Calculated properties

| compound | symmetry | case | functional | remark | result |
|---|---|---|---|---|---|
| KCuMoN2 | P-4m2 | uniaxial strain ε = -1% along [100] | SevenNet-l3i5 (machine-learned potential) | - | strain energy 0.216 meV/atom; uniaxial stress σ (positive in tension) -0.405 GPa |
| Ni7Pd | Fm-3m | - | PBEsol | - | lowest zone-centre optic mode frequency (negative when imaginary) 126.4 cm^-1 |
| PtAg2Cu3 | Cm | - | EAM (force field) | without LO-TO splitting | highest Γ-point phonon frequency 218 cm^-1 |
| NaMnAsO4 | Pnma | +3.6% shear, axes [010] and [100] | PBE | not the ground state | theoretical Eg 0.72 eV |
| Al2Mo | P-3m1 | - | PET-OMAD-S (machine-learned potential) | without LO-TO splitting | highest Γ-point phonon frequency 433 cm^-1 |
| ZrTa4C5 | R-3m | (0001) plane strained biaxially by -1.5% | PBEsol | - | a-axis length 3.120 Å; c-axis lattice parameter 39.27 Å; crystal density 13.17 g cm⁻³; mean distance to the closest neighbouring atom 2.215 Å; min. C–1NN distance 2.198 Å; maximum distance from C to its first-shell neighbors 2.291 Å |
| CrB-type CaSi | Cmcm | at 8 GPa | r²SCAN | - | mean density of states in a window of roughly ±0.2 eV centred on EF 0.373 states/eV per atom |
| Mo3VS7Se | Cm | at 6 GPa | r²SCAN | doubtful | mean density of states in a window of roughly ±0.4 eV centred on EF 0.235 states/eV per atom |